First-principles data

According to rev-vdW-DF2, As4Ca2CsRb3Sr2 (space group Fmm2) has a cell volume per atom of 38.2 Å3/atom. According to DFT-PBEsol, Na2AuCl (space group Fm-3m) has a cell volume per atom of 22.3 Å3/atom. At the DFT-HSE06 level, ZnTeO4 (space group P2/c) (at 12 GPa) shows a cell volume per atom of 10.4 Å3/atom. According to DFT (LDA), MgScZr2 (space group Pmm2) has a cell volume per atom of 21.6 Å3/atom. At the DFT-PBEsol level, MoP4Re2Ta (space group P3m1) shows a cell volume per atom of 14.3 Å3/atom. According to DFT-HSE06, Zn2HfO4 (space group C2/m) (+1% biaxial strain in the (010) plane) has a cell volume per atom of 13.1 Å3/atom. According to HISS, ordered Zr0.5Ti0.5N (space group C2/m) has a cell volume per atom of 10.5 Å3/atom. According to DFT-r2SCAN, AlMoSb (space group I4mm) has a cell volume per atom of 17.0 Å3/atom.